DFT results

DFT-r2SCAN gives NbRuP (F-43m) a formation enthalpy of -0.7 eV atom⁻¹.
optB88-vdW predicts that KCdSbBrCl<sub>5</sub> (P1) (remark: doubtful: it relaxed to a cell whose proportions differ from the given one's by over 8%) has a formation enthalpy of -1.4 eV atom⁻¹.
rev-vdW-DF2 predicts that Cu6Zn2N (Fm-3m) has a formation enthalpy of 0.1 eV atom⁻¹.
DFT-HSE06 gives SrAg<sub>2</sub>S<sub>2</sub> (P-3m1) a formation enthalpy of -1.0 eV atom⁻¹.
DFT-PBEsol predicts that InAl<sub>4</sub>Sb<sub>5</sub> (R3m) has a formation enthalpy of -0.1 eV atom⁻¹.
LAK predicts that Ba2In2O5 (P21/c) (remark: doubtful: it includes the strain energy of another functional's geometry) has a formation enthalpy of -2.3 eV atom⁻¹.
r2SCAN+SOC gives Cu4AlGaS6 (Cm) (remark: doubtful: it includes the strain energy of another functional's geometry) a formation enthalpy of -0.7 eV atom⁻¹.
BLYP gives LaAgO (P4/nmm) a formation enthalpy of -2.2 eV atom⁻¹.